Computed values

clean Si0.5Ge0.5(001)-2×1, band of the symmetric As-H stretch of AsH2 bonded to Si (one mode per cell) at the reacting site after the step AsH3(g) → AsH2* + H* (at the two atoms of one dimer (bare Si and bare Si)), 2.5 nm² supercell by rev-vdW-DF2 (remark: not checked against measurements; the product may have lower forms) → out-of-plane IR intensity per cell 0.0 km/mol
hydroxylated α-Al<sub>2</sub>O<sub>3</sub>(0001) (15.3 bridging OH/nm²), band of the rock of CH3 bonded to Si (mixed with the antisymmetric Si-C stretch of CH3 bonded to Si; the lower in wavenumber of 2 such; one mode per cell) at the reacting site after the step O-H* + SiMe2(NMe2)2 → O-SiMe2(NMe2)* + HNMe2, 1.4 nm² supercell by GGA-PBEsol (remark: not checked against measurements; the product may have lower forms) → out-of-plane IR intensity per cell 0.7 km/mol
fluorinated monoclinic ZrO2(-111), with 18.0 F per nm², band of the Zr-F stretch of F bonded to Zr (6 modes per cell), 1.3 nm² supercell by r2SCAN+rVV10 (remark: not checked against measurements) → out-of-plane IR intensity per cell 320 km/mol
alpha-cristobalite SiO<sub>2</sub> (101) surface carrying 4.9 × 10¹⁴ single silanols/cm², band of the rock of CH3 bonded to N (the 4th highest in wavenumber of 5 such; 4 modes per cell) at the reacting site after the step O-H* + SiMe2(NMe2)2 → O-SiMe(NMe2)2* + CH4, 1.6 nm² supercell by rev-vdW-DF2 (remark: not checked against measurements; the product may have lower forms) → out-of-plane IR intensity per cell 210 km/mol
bare Ru(0001), band of the antisymmetric Ru-N stretch of NH2 bonded to two Ru (one mode per cell) at the reacting site after the step NH3 → NH2* + H* (NH3 dissociates at a bond to H), 1.0 nm² cell by r2SCAN+rVV10 (remark: not checked against measurements; the product may have lower forms) → out-of-plane IR intensity per cell 0.0 km/mol
otherwise H-covered 4H-SiC(000-1) with bilayer steps, band of the Si-H stretch of SiH3 bonded to Si (the lower in wavenumber of 2 such; one mode per cell) at the reacting site after the step SiH4(g) → SiH3* + H* (at an atom of a step's edge and the lower terrace's nearest (bare Si and bare C); with very narrow terraces), 2.6 nm² supercell by r2SCAN+rVV10 (remark: not checked against measurements; the product may have lower forms) → out-of-plane IR intensity per cell 51 km/mol
β-Si<sub>3</sub>N<sub>4</sub>(0001) surface terminated with 6.0 NH<sub>2</sub> and 6.0 NH per nm², band of the rock of CH3 bonded to N (the 3rd highest in wavenumber of 4 such; one mode per cell) at the reacting site after the step N-H* + SiMe2(NMe2)2 → N-SiMe2(NMe2)* + HNMe2, 1.5 nm² supercell by GGA-PBEsol (remark: not checked against measurements; the product may have lower forms; rough, from few k-points) → absolute IR intensity A per cell (E ∥ surface, both directions summed) 0.2 km/mol
Si(100)-(2×1), with one H on each dimer atom, band of the Si-Si stretch of Si bonded to three C and Si (mixed with the motion of the slab's own bonds; one mode per cell) at the reacting site after the step Si-H* + SiMe3Cl → Si-SiMe3* + HCl, 1.2 nm² cell by GGA-PBEsol (remark: not checked against measurements; the product may have lower forms; less sure, as it couples to atoms that were held) → out-of-plane IR intensity per cell 0.1 km/mol
Ge(100)-(2×1) with the dangling bond of each dimer atom saturated by H, band of the C-H stretch of CH2 bonded to C and N (mixed with the symmetric C-H stretch of CH3 bonded to N; antisymmetric C-H stretch of CH2 bonded to C and N; the lower in wavenumber of 2 such; one mode per cell) at the reacting site after the step Ge-H* + Hf(NEtMe)4 → Ge-Hf(NEtMe)3* + HNEtMe, 1.3 nm² supercell by rev-vdW-DF2 (remark: not checked against measurements; the product may have lower forms) → out-of-plane IR intensity per cell 1.0 km/mol
bare AlN(10-10), band of the umbrella of CH3 bonded to Al and Si (mixed with the umbrella of CH3 bonded to Si; one mode per cell) at the reacting site after the step SiMe3(NMe2) → SiMe3* + NMe2*, 0.9 nm² supercell by GGA-PBEsol (remark: not checked against measurements; the product may have lower forms; rough, from few k-points) → absolute IR intensity A per cell (E ∥ surface, both directions summed) 82 km/mol
otherwise clean GaN(10-10), band of the Ga-H stretch of GaH bonded to three N (one mode per cell) at the reacting site before the step H* + H* → H2(g) (at two bonded surface atoms (Ga-H and N-H)), 1.3 nm² supercell by r2SCAN+rVV10 (remark: not checked against measurements) → out-of-plane IR intensity per cell 56 km/mol